First-principles data

compound  system  method  remark  nuclear quadrupole coupling constant C_Q of ¹⁷O [MHz]
InGaZnO<sub>4</sub> (amorphous)  O atom (bonded to 2 In and 1 Ga; 3.17 Å from the defect) at an O vacancy holding one H (charge -1; as H on metal; the missing O was bonded to 2 In and 1 Ga; nearest metals In at 1.9 Å, In at 2.5 Å, Ga at 3.1 Å, Ga at 3.7 Å and Ga at 3.8 Å)  HSE06 on r2SCAN geometries  such values missed their lab check; a learned potential made the glass; it may ionize in a larger cell; metals trap two of the electrons, and in HSE06 such forms are almost never as stable as charge +1  4.48